{"compound": "InPtPd14", "space_group": "Amm2, no. 38", "method": "DFT (r2SCAN)", "Pd 4d electron count per atom (filled states)": 9.3, "centroid of the occupied Pd 4d PDOS (E_F = 0) [eV]": -2.53, "Pt 5d electron count per atom (filled states)": 9.0, "centroid of the occupied Pt 5d PDOS (E_F = 0) [eV]": -2.98, "In 5s electron count per atom (filled states)": 1.1, "centroid of the occupied In 5s PDOS (E_F = 0) [eV]": -6.64}
{"compound": "AgCu2Pd", "space_group": "Fm-3m, no. 225", "method": "DFT (r2SCAN)", "Pd 4d PDOS at E_F (states/eV/Pd atom)": 0.24, "Cu 3d PDOS at E_F (states/eV/Cu atom)": 0.086, "Ag 4d PDOS at E_F (states/eV/Ag atom)": 0.055}
{"compound": "Al8Fe9Y2", "space_group": "R-3m, no. 166", "method": "DFT (r2SCAN)", "ω_p [eV]": 2.43, "root-mean-square Fermi velocity [×10⁵ m/s]": 3.05, "ρλ [×10⁻¹⁶ Ω m²]": 29.2, "smallest intraband plasma frequency [eV]": 2.08, "Drude plasma energy (maximum over directions) [eV]": 3.01, "ρλ product along the best axis [×10⁻¹⁶ Ω m²]": 22.2}
{"compound": "Sr3Au9Sn2", "space_group": "Immm", "method": "DFT (r2SCAN)", "Au–Au nearest-neighbor distance [Å]": 2.72, "minimum Au–Sn interatomic distance [Å]": 2.80, "minimum Sr–Au interatomic distance [Å]": 3.27}
{"compound": "ordered CuGaSe1.5S0.5", "space_group": "C2, no. 5", "method": "DFT (r2SCAN)", "linear pressure coefficient of E_g [meV/GPa]": 64.0, "calculated dE_g/d ln V [eV]": -4.70, "calculated a_V (lowest direct gap) [eV]": -4.70, "bulk modulus under hydrostatic loading [GPa]": 73.4}
{"compound": "GaY4SiN", "space_group": "Cmcm, no. 63", "method": "DFT (r2SCAN)", "N(E_F) [per eV per atom]": 0.12}
{"compound": "LaCeCu2O2Se2", "space_group": "P4mm", "method": "r2SCAN shifted to the HSE06 gap", "calculated absorption onset relative to the band gap [eV]": 0.34, "direct absorption edge (α = 10 μm⁻¹) [eV]": 4.31, "direct optical absorption coefficient α at λ = 589 nm [per μm]": 0.00, "ideal solar cell efficiency for a 0.5 μm thick absorber with direct absorption only [%]": 4.8}
{"compound": "Pu5Pb4", "space_group": "P63/mcm", "method": "DFT (r2SCAN)", "Pu 6d PDOS at E_F (states/eV/Pu atom)": 0.23, "Pu 5f PDOS at E_F (states/eV/Pu atom)": 1.79, "Pb 6s PDOS at E_F (states/eV/Pb atom)": 0.010, "Pb 6p PDOS at E_F (states/eV/Pb atom)": 0.26}
{"compound": "MnSnTeO6", "space_group": "P321", "method": "r2SCAN+U", "E_hull [meV per atom]": 0.0, "ρ [g/cm³]": 6.10, "formation energy with SOC [eV atom⁻¹]": -1.682}
{"compound": "Pd2IrCa8", "space_group": "Cm, no. 8", "method": "DFT (r2SCAN)", "average volume of calcium atoms by Bader partitioning [Å³]": 20.7, "average volume of iridium atoms by Bader partitioning [Å³]": 56.7, "average volume of palladium atoms by Bader partitioning [Å³]": 56.6}
{"compound": "Fe6CoPt12", "space_group": "R-3", "method": "DFT (r2SCAN)", "Fe 3d electron count per atom (filled states)": 6.5, "centroid of the occupied Fe 3d PDOS (E_F = 0) [eV]": -3.70, "Co 3d electron count per atom (filled states)": 7.6, "centroid of the occupied Co 3d PDOS (E_F = 0) [eV]": -2.54, "Pt 5d electron count per atom (filled states)": 9.0, "centroid of the occupied Pt 5d PDOS (E_F = 0) [eV]": -3.67}
{"compound": "InZnPS", "space_group": "R3m, no. 160", "method": "DFT (r2SCAN)", "stiffness coefficient c11 [GPa]": 119, "stiffness coefficient c12 [GPa]": 46.6, "stiffness coefficient c13 [GPa]": 40.0, "stiffness coefficient c33 [GPa]": 131, "stiffness coefficient c44 [GPa]": 28.2, "stiffness coefficient c14 [GPa]": -10.9}
{"compound": "Ac2IrO6", "space_group": "P21/c", "method": "DFT (r2SCAN)", "minimum Ir–O interatomic distance [Å]": 1.92, "minimum Ac–O interatomic distance [Å]": 2.52}
{"compound": "KLiSbCl6", "space_group": "P-31c", "method": "r2SCAN+rVV10", "valence band effective density of states N_v at room temperature [cm⁻³]": 1e+21, "splitting between the top valence band and the next same-spin band [eV]": 0.00, "separation of the valence-band edges of the two spin channels [eV]": 1.71}
{"compound": "V3Zn2O8", "space_group": "R-3m, no. 166", "method": "r2SCAN+U", "density of states effective mass for electrons [m_0]": 11, "effective DOS N_c (T = 300 K) [cm⁻³]": 9.2e+20, "energy separation to the next conduction band of the same spin [eV]": 0.00, "m_h [m_0]": 4.0, "hole DOS mass m_dh [m_0]": 11, "valence band effective density of states N_v at room temperature [cm⁻³]": 9.1e+20}
{"compound": "C16H14ClNO3S", "space_group": "P1", "method": "r2SCAN+rVV10", "density of states effective mass for electrons [m_0]": 7.4, "effective DOS N_c (T = 300 K) [cm⁻³]": 5e+20, "energy separation between the two lowest conduction bands [eV]": 1.12, "m_h [m_0]": 19, "hole DOS mass m_dh [m_0]": 11, "valence band effective density of states N_v at room temperature [cm⁻³]": 9.4e+20}
{"compound": "CuPrSe2", "space_group": "P21/c, no. 14", "method": "DFT (r2SCAN)", "V_zz at the Cu nucleus [×10²¹ V/m²]": 1.41, "EFG asymmetry parameter η at the Cu site": 0.47, "absolute value of eQV_zz/h at the copper nucleus [MHz]": 7.49, "highest pure quadrupole resonance frequency of copper [MHz]": 3.88}
{"compound": "VK3Si2O7", "space_group": "Cmcm, no. 63", "method": "r2SCAN+U", "splitting between the top valence band and the next same-spin band [eV]": 0.00}
{"compound": "Pu2InRbBr8", "space_group": "P2/m, no. 10", "method": "r2SCAN+rVV10", "E_hull [meV per atom]": 85, "atomization energy per atom [eV atom⁻¹]": 3.58, "ρ [g/cm³]": 4.83, "formation energy with SOC [eV atom⁻¹]": -1.660}
{"compound": "SnIrCoMg", "space_group": "F-43m, no. 216", "method": "DFT (r2SCAN)", "mean Bader charge on magnesium atoms [e]": 1.62, "mean Bader charge on cobalt atoms [e]": -0.22, "mean Bader charge on iridium atoms [e]": -1.86, "mean Bader charge on tin atoms [e]": 0.46}
{"compound": "Sn3Te2Se", "space_group": "Immm", "method": "r2SCAN+rVV10", "Sn 5s electron count per atom (filled states)": 1.9, "centroid of the occupied Sn 5s PDOS (E_F = 0) [eV]": -6.61, "Sn 5p electron count per atom (filled states)": 1.9, "Te 5s electron count per atom (filled states)": 1.8, "centroid of the occupied Te 5s PDOS (E_F = 0) [eV]": -11.83, "Te 5p electron count per atom (filled states)": 4.3}
{"compound": "GaAgCu", "space_group": "P4/nmm, no. 129", "method": "DFT (r2SCAN)", "bulk resistivity times mean free path along the axis where the product is largest [×10⁻¹⁶ Ω m²]": 11.8}
{"compound": "calcium hexafluoroarsenate", "space_group": "I-42d, no. 122", "method": "DFT (r2SCAN)", "V_zz at the Ca nucleus [×10²¹ V/m²]": -0.16, "EFG asymmetry parameter η at the Ca site": 0.00, "absolute value of eQV_zz/h at the calcium nucleus [MHz]": 0.158, "highest pure quadrupole resonance frequency of calcium [MHz]": 0.034, "V_zz at the As nucleus [×10²¹ V/m²]": 7.07, "EFG asymmetry parameter η at the As site": 0.10}
{"compound": "C10H14Cl6N4Sn", "space_group": "P-1", "method": "r2SCAN+rVV10", "effective mass of electrons in the [1−10] direction [m_0]": 0.79, "electron effective mass along an axis tilted 16 degrees from [10−1] [m_0]": 3.7, "electron effective mass along an axis tilted 9 degrees from [111] [m_0]": 4.5}